interstitial O in a stack of monoclinic HfO2(010) between Mo(110) electrodes, 3.5 Å from the electrode's outer plane at interface 1, in the monoclinic HfO2, 9.4×10¹³ per cm²
functional: LAK
remark: one site in one model; the defect moves or rebonds away from this site; only its sign was checked against measurements
ΔΦe, positive for increasing effective work function: 0.04 eV

substitutional C on the N site in the TiN(001)/m-HfO₂(010)/TiN(001) MIM stack, O-rich by 7.5 per nm², in the electrode's outer plane at interface 1, at a site bonded to 5 Ti, 9.4×10¹³ per cm²
functional: HSE
remark: one site in one model; only its sign was checked against measurements
ΔΦe, positive for increasing effective work function: 0.07 eV

N interstitial in a stack of amorphous Ta₂O₅ between two TiN(001) electrodes with 5.2 more O per nm², 0.8 Å from the electrode's outer plane at interface 1, 8.6×10¹³ per cm²
functional: HSE
remark: one site in one model; another form of the defect shifts it differently; only its sign was checked against measurements
ΔΦe, positive for increasing effective work function: 0.01 eV

Sr replacing Al in the Mo(110) / a-Al₂O₃ / Mo(110) stack with 6.2 O atoms per nm² in excess, 2.4 Å from the electrode's outer plane at interface 1, at a site bonded to 5 O, 8.9×10¹³ per cm²
functional: r²SCAN
remark: one site in one model; only its sign was checked against measurements
ΔΦe, positive for increasing effective work function: 0.33 eV